Computed values

## hexagonal lanthanum oxide (No. 164), Y-Y pair (Y(La)–Y(La)), charge 0, atom: Y with 7 O at 2.24 to 2.74 Å, part of the defect
r2SCAN results
Bader charge of Y (ground state): 2.19 e

## mono-Cl-terminated Ge(100)-(2×1) (one Cl bonded to each dimer atom), etch step Br(g) → Br (on the site's own Ge), with none of the surface's bonds parted (the first reaction of Br• near the Ge-Ge dimer bond of (*Ge)2(*GeCl)GeCl), 1.28 nm² slab cell
HSE06-D3(BJ)//r2SCAN+rVV10 results
remark: not checked against measurements; its electronic state is in doubt; without the halogen atom's spin-orbit coupling
reaction energy (from the separated reactants to the product): -0.79 eV